Within DFT-PBEsol, the neutral v_{Ga} defect (13-fold site) in BaRhPd₂Ga₄ (R-3m, rhombohedral) (32 atoms per supercell, pure elements as reference) is found to have a formation energy of 1.58 eV.
Ba₃SrHf₂Se₈ (Pm, monoclinic) was studied in DFT-PBEsol (remark: doubtful: the cell and its end members may not have kept one structure), where its alloy formation enthalpy from the P21/m parent compounds Ba₂HfSe₄ and Sr₂HfSe₄ equals 0.225 meV atom⁻¹.
A (100) film of Co2Pd2Ni5 (about 10 Å thick (on the ordered crystal's own axes), with Pt for the outermost Co) was studied in BEEF-vdW, where its total magnetic moment per atom equals 0.71 μB per atom.
As measured, GeP (C2/m) has a formation enthalpy of -21 kJ/mol (298.15 K). GeP (germanium phosphide) (R3m, rhombohedral) was studied in rVV10, where its formation energy equals -0.01 eV atom⁻¹.
Within DFT-r2SCAN, a (10-10)-oriented MnAl₅ surface (P6₃22, hexagonal) (thickness t = 8.2 Å) (remark: doubtful) is found to have a work function of 4.16 eV.
Within HISS, an atomically thin sheet of InGa₃Se₄ (Cm, monoclinic) (2L) is found to have a theoretical Eg^dir of 2.597 eV and a hole effective mass (harmonic mean over directions) of 3.473 m₀.
Within OFR2, BiSbS4 (Cm) is found to have a theoretical electronic band gap of 1.14 eV.
Within DFT-r2SCAN, the Mn_{Fe} defect (13-fold site) in Fe₄Co₂SnSi (P-4m2, tetragonal) (sublattice concentration 1/16) is found to have a substitution energy of -0.08 eV.